## orthorhombic calcium metaplumbate (100) in Pnma, t_film = 5.9 Å
MS-B86bl results
electron affinity (EA): 4.17 eV

## tetragonal VNbO4 (001) in I41/a, t_film = 5.1 Å
HISS results
electron affinity (EA): 4.05 eV

## Sc4STe5 in C2/m, (010) surface, 7.8 Å film
r2SCAN meta-GGA results
electron affinity (EA): 4.49 eV

## orthorhombic In4AlAs2Sb3 (100) in Imm2, t_film = 4.4 Å
DFT-LDA results
electron affinity (EA): 3.88 eV